Crystal; Space group; Case; Functional; Remark; Result
Nb₂N (niobium subnitride); P3̄1m; substitutional tungsten on the niobium site, rich limits from the elemental reference phases or the onset of spontaneous vacancy formation, neglecting secondary compound phases; PBEsol on r²SCAN geometries; not checked against measurements; "defect formation energy of dissolved W, Nb-rich chemical potentials, bulk W reference 1.21 eV; defect formation energy of dissolved W, N-rich chemical potentials, bulk W reference -0.40 eV"
Si₂₈B₆P₄O₇₅ glass (a borophosphosilicate with Si, B and P in the atomic proportions 14:3:2); -; one CH4 molecule, energetically preferred site in one glass model, centered 3.03 Å from the nearest atom of the unperturbed network, closest approach H–O at 2.47 Å; r²SCAN+rVV10; "not checked against measurements; the glass is a bond-switching model"; "solution energy E_sol (gas-phase reference, negative = bound) -0.32 eV; ΔZPE of dissolution 0.06 eV"